| Crystal | Symmetry | Method | Result | measured |
|---|---|---|---|---|
| Hf<sub>4</sub>Ti<sub>2</sub>In<sub>3</sub>N<sub>3</sub> | C2/c | r²SCAN | formation energy -1.1 eV atom⁻¹ | - |
| Ag2ZrAl | Fm-3m | r²SCAN | plasma energy 5.06 eV; √⟨v_F²⟩ 7.25 ×10⁵ m/s; interconnect figure of merit ρλ 13.9 ×10⁻¹⁶ Ω m² | - |
| Sc<sub>5</sub>Bi<sub>2</sub>As<sub>2</sub> | Cmce | r²SCAN | formation energy -1.1 eV atom⁻¹ | - |
| caesium hexachloroosmate | Fm-3m | r2SCAN+rVV10 | Os-projected spin moment magnitude from a calculation with spin-orbit coupling 1.12 μB; total spin magnetization with SOC 1.87 μB per formula unit | - |
| Hf<sub>2</sub>Ga<sub>3</sub>Al | Cmmm | r²SCAN | interband imaginary permittivity ε″ at 0.5 eV 43; interband imaginary permittivity ε″ at 0.75 eV 39; interband imaginary permittivity ε″ at 1 eV 32; interband imaginary permittivity ε″ at 1.25 eV 28; interband imaginary permittivity ε″ at 1.5 eV 28; interband imaginary permittivity ε″ at 2 eV 23 | - |
| Ag2TeS | P1 | r²SCAN | n(Ag 4d) per atom summed over filled states 9.9; normalized first moment of the occupied Ag 4d projected density of states about the VBM -4.15 eV; n(Te 5s) per atom summed over filled states 1.9; normalized first moment of the occupied Te 5s projected density of states about the VBM -11.42 eV; n(Te 5p) per atom summed over filled states 4.2; normalized first moment of the occupied Te 5p projected density of states about the VBM -3.25 eV | - |
| Sc4PtCu2Ag | R-3m | r²SCAN | density of states at the Fermi energy including spin-orbit interaction 0.62 per eV per atom | - |
| Na<sub>3</sub>LaMn<sub>3</sub>O<sub>3</sub>(AsO<sub>4</sub>)<sub>3</sub> | P6<sub>3</sub>/m | r2SCAN+U shifted to the HSE06 gap | refractive index at 589 nm (E ⊥ c) 1.84; refractive index n in the crystallographic c direction at λ = 589 nm 1.94 | - |
| BaSiO3 | C2/c | r²SCAN | bulk modulus B<sub>0</sub> 69 GPa | - |
| KUVO<sub>6</sub> | P2<sub>1</sub>/c | r2SCAN shifted to the HSE06 gap | direct absorption onset at α = 1 μm⁻¹ 3.89 eV; computed absorption onset relative to the band gap 0.01 eV; direct absorption onset at α = 10 μm⁻¹ 4.22 eV; direct optical absorption coefficient α at λ = 589 nm 0.00 per μm; ideal solar cell efficiency for a 0.5 μm thick absorber with direct absorption only 0.1 % | - |
| MnNi<sub>15</sub>Ge<sub>4</sub> | P4/mmm | r²SCAN | n(Ge 4p) per atom summed over filled states 3.1; occupied Ge 4p band centre relative to E<sub>F</sub> -4.97 eV | - |
| CuTh<sub>2</sub>(PO<sub>4</sub>)<sub>3</sub> | C2/c | r²SCAN | mean atoms-in-molecules (AIM) charge on Cu 0.69 e; mean atoms-in-molecules (AIM) charge on Th 2.97 e; mean atoms-in-molecules (AIM) charge on P 3.89 e; mean atoms-in-molecules (AIM) charge on O -1.53 e | - |
| K<sub>5</sub>Mo<sub>4</sub>O<sub>14</sub>F | C2/c | HSE | computed smallest direct gap 5.28 eV; computed band gap with SOC 5.26 eV | - |
| LaY2Ga4 | Immm | r²SCAN | shortest Ga–Ga distance 2.51 Å; closest Y–Ga contact distance 3.05 Å; closest La–Ga contact distance 3.28 Å | - |
| LaPt3Ga2 | P6/mmm | r²SCAN | PDOS(E<sub>F</sub>) of lanthanum 5d orbitals per eV per atom of La 0.44; PDOS(E<sub>F</sub>) of lanthanum 4f orbitals per eV per atom of La 0.069; PDOS(E<sub>F</sub>) of platinum 5d orbitals per eV per atom of Pt 0.18; PDOS(E<sub>F</sub>) of gallium 4s orbitals per eV per atom of Ga 0.032; PDOS(E<sub>F</sub>) of gallium 4p orbitals per eV per atom of Ga 0.21 | - |
| langasite | P3 | r2SCAN shifted to the HSE06 gap | refractive index at 589 nm (E ⊥ c) 1.89; refractive index n in the crystallographic c direction at λ = 589 nm 1.90 | La3Ga5SiO14 (P321): refractive index 1.9 (single crystal, in the basal plane, typical value); La3Ga5SiO14 (langasite, P321): refractive index 1.921 (single crystal, at 589 nm, along c, 298 K) |